Relaxed structures from a DFT study of these cases:
- interstitial Cl in IrO2 (P42/mnm)
- a neutral Ir vacancy in IrO2 (P42/mnm)
- Cl trapped at a vacancy of Ir in IrO2 (P42/mnm)
- a neutral O vacancy in IrO2 (P42/mnm)
- Cl trapped at a vacancy of O in IrO2 (P42/mnm)
- Cl migration by the interstitial mechanism in IrO2 (P42/mnm); at rest Cl takes a site of O and pushes that atom out

They can include metastable forms, forms that only their symmetry keeps from distorting, and reference structures, such as a clean host or a free molecule. Many lattices were held, and may come from another functional. Learned potentials proposed many of the starting structures, and made any amorphous part.

A supercell (1 Cl, 48 Ir and 96 O atoms), relaxed in r2SCAN:
145
Lattice="9.0115 9.0115 0 -9.0115 9.0115 0 0 9.0115 9.5318" pbc="T T T"
Ir -4.493 4.516 0.013
O -3.1 5.894 0.008
O 1.404 5.876 0.004
O -1.38 7.606 0.009
O 3.104 7.633 0.001
Ir -0.008 9.005 0.018
Ir 4.499 9.018 0.003
O 1.367 10.408 0.036
O -1.381 12.123 0
O 3.129 12.145 0.034
Ir -0.009 13.531 0.011
Ir -6.751 11.183 1.376
O 0.825 3.571 1.543
O -5.295 9.867 1.498
O -0.85 5.348 1.587
O 3.718 5.447 1.571
Ir -2.24 6.75 1.595
Ir 2.258 6.76 1.589
O -3.624 8.147 1.592
O 0.854 8.136 1.597
O 5.368 8.164 1.582
O 8.113 9.838 1.569
O -0.878 9.864 1.598
O 3.638 9.876 1.598
Ir -2.251 11.27 1.587
Ir 2.252 11.271 1.605
Ir 6.757 11.265 1.587
O -3.572 12.727 1.564
O 0.86 12.662 1.594
O 5.382 12.667 1.594
O -0.864 14.393 1.592
O 3.663 14.396 1.593
Ir -2.249 15.795 1.567
Ir 2.247 15.76 1.587
O 0.721 17.017 1.562
O -7.324 9.907 2.724
Ir 0.001 4.493 3.181
O 1.412 5.877 3.175
O -1.39 7.622 3.177
O 3.115 7.627 3.178
Ir -4.519 9.014 3.172
Ir -0.003 9.009 3.177
Ir 4.509 9.011 3.176
O -3.136 10.425 3.178
O 1.386 10.398 3.177
O 5.884 10.411 3.174
Cl -5.903 12.145 3.176
O -1.385 12.127 3.176
O 3.125 12.137 3.177
O 7.613 12.123 3.184
Ir 0 13.521 3.178
Ir 4.514 13.526 3.177
Ir -4.365 13.656 3.177
O 1.399 14.895 3.18
O 5.901 14.912 3.177
O -3.029 14.993 3.177
O -1.419 16.602 3.177
O 3.112 16.625 3.17
Ir -0.101 17.923 3.178
O 0.897 19.703 3.625
Ir 2.26 11.264 4.748
O -0.864 5.389 4.762
Ir -2.262 6.773 4.759
O 0.852 8.134 4.756
O -0.875 9.867 4.757
O 3.65 9.872 4.76
Ir -2.251 11.269 4.765
Ir 6.747 11.26 4.767
O 0.864 12.649 4.756
O -3.565 12.728 4.783
O 5.384 12.675 4.76
O -0.848 14.38 4.772
O 3.655 14.394 4.759
O -5.296 14.451 4.79
Ir -6.754 15.773 4.767
Ir -2.228 15.774 4.787
Ir 2.253 15.769 4.766
O 0.825 17.125 4.786
O -3.631 17.159 4.761
O 5.347 17.173 4.766
O -1.006 18.745 4.793
O 3.571 18.851 4.81
O 0.851 21.738 4.856
Ir 2.171 20.282 4.977
O -1.406 7.633 6.345
Ir -0.007 9.005 6.336
O -3.135 10.416 6.349
O 1.397 10.379 6.318
O 3.132 12.141 6.319
Ir 4.516 13.531 6.34
O 5.894 14.923 6.346
Ir -4.493 18.014 6.343
O -1.378 12.116 6.353
Ir -4.474 13.54 6.378
Ir 0.007 13.511 6.35
O -7.622 14.917 6.363
O -3.09 14.917 6.366
O 1.4 14.899 6.355
O -5.901 16.643 6.353
O -1.381 16.597 6.376
O 3.101 16.64 6.361
Ir -0.032 17.991 6.388
Ir 4.487 18.03 6.36
O -3.126 19.422 6.356
O -1.391 21.142 6.356
Ir -0.026 22.566 6.38
O -5.822 12.117 6.454
O 1.316 19.413 6.496
O -0.872 9.869 7.915
Ir -2.255 11.263 7.939
Ir 2.269 11.26 7.87
O 0.866 12.64 7.917
O -0.848 14.372 7.943
O 3.661 14.403 7.923
Ir -6.756 15.772 7.944
Ir 2.252 15.769 7.947
Ir 6.744 15.788 7.932
O -8.175 17.131 7.921
O -3.624 17.14 7.921
O 5.36 17.176 7.942
O -5.342 18.881 7.916
Ir -2.252 20.279 7.942
O -3.629 21.683 7.927
O -3.621 12.672 7.962
O -5.352 14.394 7.958
Ir -2.236 15.756 7.953
O 0.857 17.151 7.971
O -0.892 18.86 7.965
O 3.629 18.89 7.969
Ir 2.247 20.293 8.016
O 0.857 21.692 7.969
O -0.883 23.412 7.965
O 1.39 10.327 9.39
O 3.106 12.203 9.431
O -1.385 12.114 9.525
Ir 0.005 13.499 9.525
Ir 4.529 13.55 9.507
O 5.906 14.934 9.52
O -5.893 16.634 9.53
O 7.585 16.643 9.51
Ir -4.469 17.998 9.505
Ir 8.979 17.991 9.499
O -3.107 19.413 9.523
O 5.887 19.423 9.531
O 1.399 23.91 9.53

A supercell (1 Cl, 48 Ir and 96 O atoms), relaxed in r2SCAN:
145
Lattice="9.0115 9.0115 0 -9.0115 9.0115 0 0 9.0115 9.5318" pbc="T T T"
Cl 1.177 1.523 0.046
O -1.38 3.096 0.019
Ir -4.515 4.527 0.013
Ir 0.021 4.511 0.01
O -3.119 5.907 0.013
O -1.377 7.617 0.003
O -5.938 7.663 0.009
Ir 8.826 8.841 0.011
Ir 4.497 8.993 0.003
O 1.388 10.398 0.002
O 3.118 12.136 0.012
O 1.368 14.907 0.005
O 0.978 3.743 1.624
O -0.856 5.359 1.594
O 3.657 5.37 1.593
Ir -2.242 6.756 1.589
Ir 2.25 6.753 1.589
O -3.635 8.141 1.584
O 0.864 8.149 1.586
O 5.334 8.101 1.593
O 7.802 9.617 1.574
O -5.253 9.919 1.589
O -0.861 9.863 1.588
O 3.631 9.86 1.587
Ir -2.247 11.258 1.587
Ir 2.252 11.265 1.585
Ir 6.706 11.261 1.589
Ir -6.551 11.383 1.645
O -3.629 12.673 1.584
O 0.865 12.657 1.586
O 5.372 12.702 1.592
O -0.904 14.312 1.581
O 3.629 14.424 1.584
Ir -2.319 15.676 1.587
Ir 2.215 15.791 1.595
O 0.717 17.082 1.626
O 0.454 19.628 3.092
Ir 0.009 4.504 3.184
O 1.391 5.9 3.189
O -1.376 7.612 3.176
O 3.108 7.604 3.182
Ir -4.474 9.007 3.182
Ir 0.004 9.008 3.176
Ir 4.489 8.991 3.176
O -7.171 10.351 3.2
O -3.091 10.398 3.186
O 1.384 10.402 3.167
O 5.821 10.428 3.178
O -1.382 12.11 3.18
O 3.115 12.144 3.159
O 7.58 12.144 3.171
Ir -0.008 13.506 3.176
Ir -4.466 13.553 3.204
Ir 4.489 13.551 3.166
O -3.139 14.901 3.2
O 1.371 14.912 3.178
O 5.891 14.922 3.168
O -1.424 16.378 3.185
O 3.096 16.666 3.17
Ir -0.272 17.887 3.177
O -5.748 12.178 3.26
Ir 2.255 11.269 4.733
O 5.372 12.703 4.741
O 0.796 17.18 4.731
Ir -2.244 6.75 4.754
O 0.866 8.149 4.768
O -5.282 9.902 4.798
O -0.862 9.862 4.765
O 3.631 9.862 4.754
Ir -6.627 11.321 4.829
Ir -2.24 11.262 4.778
Ir 6.716 11.27 4.759
O -8.092 12.671 4.772
O -3.606 12.689 4.803
O 0.87 12.667 4.759
O -0.894 14.334 4.774
O -5.347 14.399 4.794
O 3.629 14.424 4.75
O 8.145 14.359 4.767
Ir -2.288 15.716 4.793
Ir -6.763 15.768 4.777
Ir 2.222 15.808 4.752
O -3.657 17.137 4.765
O 5.38 17.149 4.771
O -1.086 18.741 4.795
O -1.39 7.59 6.349
O 1.387 10.412 6.324
O 3.161 12.149 6.273
Ir 4.507 13.548 6.322
O 1.368 14.938 6.339
O 5.887 14.913 6.319
O 3.101 16.656 6.343
Ir -4.509 18.017 6.349
Ir -0.026 18.029 6.343
O 1.406 19.426 6.344
O -1.384 21.116 6.336
Ir 0.008 22.51 6.348
Ir -0.013 8.998 6.355
O -3.116 10.41 6.367
O -1.366 12.108 6.372
O -5.889 12.185 6.441
Ir -4.492 13.54 6.395
Ir -0.001 13.524 6.354
O -7.619 14.897 6.365
O -3.123 14.918 6.397
O -5.908 16.636 6.364
O -1.39 16.6 6.367
Ir 4.525 18.014 6.366
O -3.154 19.436 6.351
Ir 2.302 11.32 7.846
O -0.969 9.783 7.931
O 0.908 12.719 7.909
O 3.644 14.396 7.918
Ir 6.725 15.716 7.916
Ir 2.244 15.785 7.931
O -8.205 17.111 7.946
O 5.356 17.13 7.949
O -3.647 17.153 7.939
O 0.874 17.189 7.932
O -5.351 18.897 7.921
O -0.87 18.882 7.942
Ir -2.256 20.274 7.932
O -3.639 21.684 7.914
O 0.866 21.659 7.947
O -0.888 23.345 7.927
Ir -2.261 11.263 7.955
O -3.625 12.682 7.972
O -5.364 14.409 7.968
O -0.871 14.365 7.957
Ir -6.775 15.775 7.954
Ir -2.249 15.767 7.962
O 3.647 18.88 7.95
Ir 2.258 20.277 7.963
O 3.143 12.194 9.464
Ir 4.511 13.53 9.506
O 1.389 14.925 9.522
O 5.864 14.885 9.505
O 3.11 16.621 9.53
Ir -4.491 18.025 9.524
Ir 0.002 18.025 9.529
O -3.104 19.413 9.522
O 5.841 19.434 9.527
O -1.387 21.118 9.523
Ir -0.009 22.51 9.526
O -1.479 25.472 9.523

A supercell (1 Cl, 48 Ir and 96 O atoms), relaxed in r2SCAN:
145
Lattice="9.0115 9.0115 0 -9.0115 9.0115 0 0 9.0115 9.5318" pbc="T T T"
Ir 0.012 0.029 0.007
O 1.347 5.931 0.006
O 5.974 5.995 0.018
O 3.11 7.632 0.003
Ir 0 8.996 0.005
Ir 4.511 9.013 0.009
O 1.392 10.385 0.007
O 5.899 10.401 0.004
O 3.107 12.131 0.002
Ir 0.016 13.529 0.007
O 1.402 14.923 0.005
O -1.355 16.661 0.014
O 2.471 3.702 0.476
O -0.917 5.41 1.592
O 3.767 5.49 1.567
Ir -2.281 6.777 1.588
Ir 2.258 6.755 1.583
O -3.652 8.149 1.589
O 0.847 8.127 1.595
O 5.384 8.157 1.592
O -0.854 9.864 1.587
O 3.642 9.871 1.59
O 8.144 9.88 1.614
Cl -5.225 10.226 1.594
Ir -2.225 11.265 1.585
Ir 2.251 11.258 1.586
Ir 6.742 11.271 1.595
O -3.582 12.701 1.563
O 0.871 12.655 1.588
O 5.35 12.655 1.583
O -0.836 14.398 1.594
O 3.644 14.389 1.586
Ir -2.22 15.796 1.603
Ir 2.261 15.786 1.591
O 0.874 17.185 1.6
O 0.511 3.618 1.652
Ir -7.075 11.383 1.709
Ir -0.096 4.556 3.214
O 1.372 5.883 3.167
O -1.414 7.631 3.182
O 3.106 7.618 3.173
Ir -0.006 9.002 3.176
Ir 4.506 8.999 3.17
O -3.051 10.375 3.207
O 1.387 10.387 3.165
O 5.89 10.392 3.18
O -1.376 12.129 3.178
O 3.117 12.121 3.167
O -6.058 12.244 3.237
O 7.549 12.16 3.204
Ir -4.512 13.529 3.153
Ir 0.013 13.519 3.175
Ir 4.5 13.519 3.172
O -3.085 14.883 3.168
O 1.401 14.913 3.177
O 5.886 14.919 3.188
O -1.396 16.614 3.191
O 3.116 16.639 3.199
Ir -0.027 17.991 3.213
Ir -4.468 8.99 3.258
O 1.341 19.335 3.29
O 3.642 9.859 4.749
Ir 2.252 11.252 4.74
O -3.639 17.13 4.742
Ir 2.244 6.747 4.756
O 0.849 8.137 4.763
O -0.861 9.875 4.765
Ir -2.244 11.272 4.77
Ir 6.746 11.256 4.771
O -3.674 12.63 4.751
O 0.869 12.648 4.757
O 5.369 12.653 4.756
O -5.361 14.389 4.754
O -0.849 14.372 4.762
O 3.646 14.382 4.761
O 8.15 14.421 4.816
Ir -2.249 15.743 4.762
Ir 2.257 15.766 4.774
Ir 6.76 15.776 4.786
O 0.838 17.123 4.788
O 5.362 17.116 4.831
O -0.894 18.852 4.79
O 3.651 18.898 4.813
Ir 2.212 20.273 4.811
O 0.8 21.661 4.784
Ir -0.006 9.012 6.349
O 1.344 10.404 6.315
O 3.141 12.111 6.305
Ir -4.519 13.508 6.345
Ir 0.01 13.511 6.35
Ir 4.529 13.527 6.336
O -3.101 14.869 6.342
O -5.901 16.623 6.331
O -1.393 16.608 6.348
Ir -4.495 17.993 6.317
O -1.377 21.133 6.347
O -1.386 7.631 6.359
O -3.108 10.399 6.359
O -5.926 12.143 6.367
O -1.399 12.141 6.36
O -7.622 14.906 6.357
O 1.411 14.886 6.359
O 5.92 14.92 6.37
O 3.109 16.638 6.371
Ir -0.008 17.998 6.37
Ir 4.508 18.024 6.387
O -3.106 19.394 6.355
O 1.382 19.381 6.387
Ir -0.007 22.538 6.374
O -0.866 9.881 7.944
Ir 2.268 11.242 7.859
Ir -2.263 11.27 7.943
O -3.665 12.648 7.938
O 0.862 12.661 7.931
O -5.371 14.383 7.935
O -0.845 14.388 7.92
O 3.718 14.437 7.923
Ir -2.246 15.744 7.928
Ir -6.758 15.776 7.938
O -3.644 17.09 7.882
O -8.138 17.183 7.944
O -5.358 18.847 7.875
O -0.856 18.865 7.949
Ir -2.215 20.27 7.932
O -3.518 21.738 7.897
Ir 2.256 15.764 7.951
Ir 6.796 15.807 7.953
O 0.851 17.134 7.951
O 5.385 17.172 7.96
O 3.647 18.893 7.96
Ir 2.246 20.269 7.957
O 0.86 21.663 7.951
O -0.838 23.417 7.961
O -5.562 21.089 9.206
Ir -4.465 17.994 9.449
O 1.338 10.473 9.522
O -1.441 12.153 9.525
Ir -0.064 13.548 9.526
Ir 4.678 13.627 9.466
O -3.123 14.907 9.526
O -5.894 16.638 9.515
O -1.409 16.632 9.525
O -3.047 19.387 9.492
O -1.362 21.141 9.528
Ir 4.496 22.532 9.527

A supercell (1 Cl, 48 Ir and 96 O atoms), relaxed in r2SCAN:
145
Lattice="9.0115 9.0115 0 -9.0115 9.0115 0 0 9.0115 9.5318" pbc="T T T"
O -1.361 3.074 0.021
Ir -4.514 4.531 0.013
Ir 0.024 4.493 0.009
O -3.111 5.902 0.013
O -1.373 7.616 0.003
O -5.917 7.651 0.008
Ir 8.806 8.86 0.013
Ir 4.492 8.997 0.003
Cl -7.527 10.233 0.035
O 1.388 10.401 0.002
O 3.114 12.144 0.012
O 1.371 14.909 0.005
O 0.957 3.701 1.611
O -0.85 5.352 1.591
O 3.66 5.377 1.592
Ir -2.235 6.753 1.589
Ir 2.247 6.752 1.589
O -3.627 8.138 1.587
O 0.861 8.147 1.586
O 5.325 8.102 1.594
O 7.81 9.638 1.578
O -5.212 9.945 1.601
O -0.857 9.869 1.588
O 3.63 9.866 1.588
Ir -2.244 11.264 1.588
Ir 2.251 11.27 1.585
Ir 6.704 11.263 1.591
Ir -6.548 11.387 1.647
O -3.633 12.673 1.585
O 0.862 12.661 1.585
O 5.37 12.702 1.591
O -0.902 14.324 1.58
O 3.633 14.431 1.585
Ir -2.323 15.683 1.588
Ir 2.215 15.794 1.594
O 0.693 17.068 1.627
O 0.467 19.622 3.096
Ir 0.011 4.496 3.181
O 1.395 5.892 3.187
O -1.374 7.614 3.175
O 3.103 7.609 3.181
Ir -4.464 9.009 3.185
Ir 0.005 9.011 3.176
Ir 4.486 8.994 3.176
O -7.158 10.346 3.201
O -3.08 10.398 3.188
O 1.389 10.401 3.166
O 5.819 10.431 3.18
O -1.384 12.118 3.181
O 7.579 12.143 3.171
O 3.112 12.152 3.159
Ir -0.007 13.511 3.176
Ir -4.467 13.557 3.205
Ir 4.489 13.555 3.166
O -3.131 14.895 3.2
O 1.373 14.915 3.178
O 5.899 14.919 3.168
O -1.432 16.387 3.187
O 3.096 16.674 3.169
Ir -0.274 17.89 3.179
O -5.78 12.211 3.262
Ir 2.256 11.273 4.731
O 5.367 12.702 4.742
O 3.635 14.434 4.749
O 0.792 17.179 4.731
Ir -2.241 6.751 4.753
O 0.86 8.148 4.768
O -5.275 9.912 4.797
O -0.857 9.871 4.765
O 3.638 9.87 4.756
Ir -6.628 11.326 4.831
Ir -2.239 11.265 4.778
Ir 6.717 11.274 4.759
O -8.097 12.669 4.775
O -3.613 12.686 4.803
O 0.865 12.663 4.756
O -0.886 14.339 4.779
O -5.341 14.408 4.796
O 8.152 14.364 4.762
Ir -2.286 15.715 4.795
Ir -6.763 15.771 4.777
Ir 2.222 15.811 4.752
O -3.659 17.131 4.76
O 5.378 17.145 4.775
O -1.082 18.748 4.797
O -1.397 7.601 6.348
O 1.4 10.404 6.322
O 3.132 12.184 6.271
Ir 4.506 13.554 6.321
O 1.372 14.931 6.341
O 5.895 14.911 6.319
O 3.096 16.662 6.344
Ir -4.498 18.016 6.345
Ir -0.025 18.031 6.344
O -3.145 19.435 6.349
O 1.41 19.425 6.345
O -1.385 21.124 6.335
Ir 0.008 22.515 6.348
Ir -0.013 9.002 6.355
O -3.115 10.411 6.367
O -1.37 12.111 6.372
O -5.895 12.194 6.442
Ir -4.492 13.543 6.396
Ir 0.002 13.516 6.357
O -7.617 14.899 6.365
O -3.115 14.912 6.398
O -5.908 16.643 6.364
O -1.388 16.601 6.367
Ir 4.523 18.018 6.366
Ir 2.314 11.319 7.842
O -0.951 9.806 7.936
O 0.889 12.678 7.92
O 3.647 14.403 7.919
Ir 6.722 15.724 7.915
Ir 2.242 15.785 7.931
O -8.228 17.093 7.943
O -3.638 17.149 7.937
O 5.347 17.131 7.948
O 0.871 17.187 7.932
O -5.306 18.92 7.908
O -0.866 18.888 7.942
Ir -2.253 20.28 7.931
O -3.643 21.685 7.912
O 0.862 21.663 7.948
O -0.885 23.357 7.928
Ir -2.26 11.264 7.956
O -3.627 12.68 7.974
O -5.359 14.415 7.967
O -0.864 14.357 7.96
Ir -6.773 15.778 7.954
Ir -2.242 15.763 7.962
O 3.647 18.886 7.95
Ir 2.256 20.281 7.964
O 3.132 12.21 9.465
Ir 4.511 13.534 9.506
O 1.39 14.914 9.522
O 5.866 14.886 9.505
O 3.104 16.626 9.53
Ir -4.473 18.026 9.525
Ir 0.003 18.027 9.529
O -3.092 19.415 9.522
O 5.841 19.434 9.528
O -1.389 21.129 9.523
Ir -0.01 22.518 9.526
O -1.513 25.508 9.523

A supercell (1 Cl, 48 Ir and 96 O atoms), relaxed in r2SCAN:
145
Lattice="9.0115 9.0115 0 -9.0115 9.0115 0 0 9.0115 9.5318" pbc="T T T"
O -1.382 3.099 0.002
Ir 0.02 4.477 0.002
O -3.071 5.867 0.008
O 1.402 5.881 -0.001
O -5.826 7.59 0.002
O -1.376 7.612 0.004
O 3.106 7.627 0.002
Ir 0 9.019 0.022
O 1.388 10.413 0.018
O 3.139 12.13 0.012
O -1.402 12.152 0.004
Ir 0.003 13.521 0.007
O -5.2 9.938 1.509
Ir -6.638 11.277 1.468
O 0.884 3.588 1.581
O -0.833 5.339 1.59
O 3.635 5.363 1.581
Ir -2.219 6.74 1.592
Ir 2.25 6.752 1.589
O -3.598 8.139 1.587
O 0.866 8.147 1.595
O 5.33 8.135 1.587
O -0.857 9.889 1.599
O 3.646 9.878 1.593
O 8.077 9.864 1.625
Ir -2.255 11.273 1.586
Ir 2.265 11.271 1.594
Ir 6.753 11.262 1.599
O -3.671 12.648 1.566
O 0.86 12.645 1.591
O 5.397 12.644 1.592
O 3.795 14.334 1.584
O -0.898 14.35 1.59
Ir 2.412 15.643 1.599
Ir -2.315 15.742 1.579
Cl 0.584 16.804 1.617
O -7.134 9.892 2.652
Ir 0.016 4.484 3.183
O 1.4 5.88 3.178
O -1.376 7.626 3.174
O 3.105 7.614 3.177
Ir -4.484 9.015 3.168
Ir 0.006 9.018 3.176
Ir 4.493 9.003 3.18
O -3.11 10.408 3.174
O 1.4 10.405 3.176
O 5.875 10.41 3.193
O -5.931 12.092 3.177
O -1.413 12.142 3.174
O 3.136 12.134 3.173
O 7.611 12.123 3.198
Ir -4.546 13.482 3.172
Ir -0.004 13.504 3.177
Ir 4.548 13.505 3.183
O 1.487 14.797 3.196
O -3.163 14.86 3.176
O 5.937 14.894 3.181
O -1.55 16.555 3.202
O 3.188 16.583 3.187
Ir -0.257 17.953 3.351
O 0.962 19.511 3.543
O -0.848 5.385 4.762
Ir -2.242 6.773 4.76
O 0.866 8.148 4.76
O -3.646 8.158 4.767
O -0.854 9.894 4.753
O 3.649 9.879 4.765
Ir -2.26 11.27 4.758
Ir 2.267 11.274 4.753
Ir 6.718 11.293 4.797
O -3.67 12.637 4.76
O 0.855 12.642 4.761
O 5.37 12.683 4.774
O -5.386 14.358 4.773
O -0.872 14.368 4.764
O 3.676 14.406 4.76
Ir -2.31 15.715 4.782
Ir -6.762 15.766 4.769
Ir 2.255 15.767 4.769
O -3.677 17.13 4.77
O 0.765 17.103 4.833
O 3.611 18.878 4.77
O 0.861 21.701 4.816
O -1.028 18.846 4.91
Ir 2.213 20.292 4.854
O -1.395 7.65 6.346
Ir 0.008 9.028 6.331
O -3.123 10.408 6.344
O 1.419 10.394 6.331
O -1.409 12.145 6.344
O 3.132 12.158 6.324
Ir 0.002 13.514 6.35
Ir 4.518 13.548 6.344
O 5.914 14.92 6.341
Ir 4.491 18.034 6.348
O -5.853 12.117 6.391
Ir -4.505 13.51 6.361
O -7.619 14.919 6.368
O -3.113 14.876 6.379
O 1.399 14.898 6.356
O -5.899 16.637 6.353
O -1.413 16.599 6.368
O 3.086 16.663 6.356
Ir -4.504 18.016 6.351
Ir -0.039 18.012 6.422
O -3.155 19.448 6.377
O 1.356 19.425 6.423
O -1.409 21.173 6.369
Ir -0.006 22.558 6.371
O -0.848 9.946 7.879
Ir -2.261 11.275 7.93
Ir 2.283 11.284 7.895
O -3.641 12.65 7.936
O 0.868 12.644 7.918
O -5.34 14.38 7.948
O 3.674 14.432 7.92
Ir 2.247 15.778 7.945
Ir 6.748 15.794 7.93
O -3.625 17.134 7.92
O -8.159 17.171 7.93
O 5.349 17.169 7.931
O -5.337 18.892 7.934
O -3.633 21.7 7.929
O -0.846 14.365 7.952
Ir -2.241 15.745 7.951
Ir -6.742 15.771 7.951
O 0.855 17.156 7.973
O -0.883 18.899 7.983
O 3.639 18.894 7.951
Ir -2.257 20.299 7.952
Ir 2.255 20.287 7.973
O 0.856 21.675 7.954
O -0.854 23.429 7.96
O 3.102 12.257 9.431
Ir -0.052 9.069 9.474
O 1.443 10.408 9.463
Ir -4.458 13.494 9.526
Ir 4.517 13.554 9.501
O 5.9 14.919 9.509
O 7.521 16.7 9.506
Ir -4.445 18.007 9.508
Ir 4.498 18.027 9.53
O -3.089 19.415 9.521
O 5.893 19.42 9.528
O 1.491 23.825 9.525

A supercell (1 Cl, 48 Ir and 96 O atoms), relaxed in r2SCAN:
145
Lattice="9.0115 9.0115 0 -9.0115 9.0115 0 0 9.0115 9.5318" pbc="T T T"
Ir 4.504 4.505 0.002
O 5.881 5.907 0.008
O -5.885 7.627 0.005
O 7.605 7.643 0.008
Ir 0.003 9.017 0.001
Ir 4.487 9.004 0.004
O 1.39 10.407 0.002
O 5.892 10.376 0.001
O -1.394 12.137 0.007
O 3.124 12.108 0.001
Ir 0.001 13.525 0.013
O 1.394 14.915 0.004
O -1.651 4.965 0.936
Cl 0.828 3.661 1.589
O 3.625 5.354 1.584
Ir -2.19 6.7 1.589
Ir 2.241 6.765 1.598
O -3.607 8.114 1.588
O 0.892 8.2 1.6
O 5.362 8.156 1.588
O -5.275 9.786 1.588
O -0.848 9.898 1.583
O 3.643 9.878 1.588
O 8.165 9.895 1.593
Ir -6.628 11.136 1.588
Ir -2.254 11.263 1.587
Ir 2.256 11.264 1.588
Ir 6.754 11.278 1.579
O 5.319 12.627 1.577
O -3.642 12.655 1.589
O 0.866 12.653 1.588
O -0.87 14.39 1.588
O 3.623 14.369 1.594
Ir -2.26 15.779 1.588
Ir 2.257 15.774 1.589
O 0.863 17.16 1.587
O -0.455 6.162 2.246
O 3.142 7.628 3.175
O -1.625 7.876 3.218
Ir -4.48 8.975 3.186
Ir -0.012 9.031 3.179
Ir 4.515 9.033 3.173
O -3.117 10.391 3.171
O 1.413 10.395 3.176
O 5.9 10.437 3.181
O -5.832 12.066 3.198
O -1.395 12.127 3.172
O 3.112 12.131 3.175
O 7.567 12.234 3.205
Ir -4.505 13.518 3.179
Ir -0.005 13.518 3.164
Ir 4.503 13.517 3.176
O -3.134 14.925 3.168
O 1.383 14.913 3.17
O 5.911 14.899 3.199
O 3.126 16.617 3.179
O -1.4 16.651 3.169
Ir 0.003 18.027 3.175
O 1.456 19.345 3.19
O 1.561 5.831 3.27
Ir -0.027 4.649 3.352
O 0.868 12.649 4.741
O -0.893 14.378 4.734
Ir -2.264 15.786 4.748
O 0.856 8.137 4.757
O -0.851 9.896 4.773
O 3.651 9.889 4.761
Ir -2.264 11.256 4.754
Ir 2.257 11.266 4.758
Ir 6.764 11.298 4.766
O -3.632 12.666 4.764
O 5.363 12.669 4.773
O -5.344 14.392 4.782
O 3.642 14.385 4.767
Ir -6.713 15.797 4.793
Ir 2.245 15.77 4.762
Ir 6.718 15.816 4.798
O 5.315 17.144 4.79
O -3.636 17.189 4.759
O 0.852 17.158 4.762
O -0.851 18.916 4.757
O 3.645 18.867 4.762
Ir 2.265 20.259 4.782
O 0.826 21.597 4.84
O 8.145 14.478 4.899
O -3.152 10.393 6.326
O 1.401 10.393 6.345
O -1.397 12.103 6.333
O 3.126 12.122 6.342
Ir -0.011 13.51 6.296
O 1.368 14.912 6.331
O -3.155 14.95 6.334
O -1.39 16.644 6.324
Ir -0.004 18.032 6.347
Ir -4.494 18.054 6.35
O -3.1 19.432 6.348
O -1.432 7.665 6.374
Ir 0.001 9.008 6.351
O -5.886 12.12 6.364
Ir -4.5 13.519 6.358
Ir 4.499 13.524 6.361
O -7.593 14.916 6.376
O 5.889 14.908 6.384
O 3.098 16.621 6.361
O -5.886 16.673 6.382
Ir 4.478 18.014 6.359
O 1.4 19.404 6.367
O -1.394 21.164 6.377
Ir 0.009 22.542 6.412
O -0.955 14.39 7.81
O -0.871 9.854 7.926
Ir -2.278 11.221 7.915
Ir 2.272 11.255 7.927
O 0.932 12.693 7.869
O -5.387 14.373 7.935
Ir -2.296 15.813 7.91
Ir 2.221 15.767 7.943
O -8.159 17.151 7.944
O -3.626 17.214 7.918
O 0.85 17.167 7.935
O 5.34 17.154 7.949
O -5.346 18.889 7.946
O -0.864 18.89 7.941
O 3.633 18.881 7.948
Ir -2.25 20.286 7.946
O -3.639 21.678 7.946
O -3.631 12.662 7.951
O 3.617 14.372 7.951
Ir -6.748 15.784 7.954
Ir 6.745 15.784 7.96
Ir 2.254 20.275 7.951
O 0.87 21.662 7.968
O -0.857 23.425 7.974
O -1.331 11.963 9.437
Ir -0.142 13.547 9.358
Ir 0.001 9.013 9.53
Ir -4.523 13.532 9.53
O 1.287 14.96 9.505
O -3.365 15.142 9.49
O -1.38 16.621 9.51
O 3.082 16.632 9.528
Ir -4.467 18 9.522
O -7.555 19.349 9.51
O -3.097 19.404 9.529
O -5.828 21.078 9.518
